DFT results

Task: estimate the r2SCAN+DMFT at 600 K result for MoTiN2 (No. 59).
Answer: magnetic-ion PDOS normalized to the total DOS at the poorer DMFT gap edge (0 when the gap is absent or determined by a wide band) 0.00 %